Computed values

* orthorhombic Ba$_3$O (Cmme, no. 67): SevenNet-0 (machine-learned potential) (remark: doubtful: it relaxed to a cell whose proportions differ from the given one's by over 8%) average volume per atom 51.0 Å³ per atom
* tetragonal GaHf$_2$Nb (P4/mmm, no. 123), (110) surface, 12.1 Å thick film: r²SCAN avg. NN distance r$_{NN}$ 2.874 Å, film thickness measured between the outermost atomic centers 10.03 Å, closest atom–atom distance 2.833 Å